First-principles data

According to MACE-MPA-0 (machine-learned potential), Sc₂TaNbO₈ (scandium tantalum niobium oxide) [C2] has an incompressibility of 145 GPa.
At the DFT-r2SCAN level, BaCaTi₂O₆ (barium calcium titanium oxide) [Pmm2] shows a computed band-gap energy of 2.4 eV.
At the PET-OMAD-S (machine-learned potential) level, ZrMoN₂ (zirconium molybdenum nitride) [P-3m1] (P-3m1 order with 8% unlike pairs) shows a volume of 11 A^3/atom.
According to PBE+U, RbLi₂CrO₃ (rubidium lithium chromium oxide) [Cmcm] has an enthalpy of formation of -1.9 eV/atom.